First-principles data

We ran GGA-PBEsol on C4H7BrINS2 (space group Cc) and found that its heat of formation is -0.17 eV per atom.

When MoPt2Al4 (space group R-3m) is calculated with HSE06 hybrid DFT, the heat of formation is -0.80 eV per atom.

We ran GGA-PBEsol on SrRhO3 (space group P6_3/mmc) and found that its heat of formation is -1.72 eV per atom.

We ran SCAN+rVV10 on V6MoFe (space group P4/mmm) and found that its heat of formation is -0.09 eV per atom.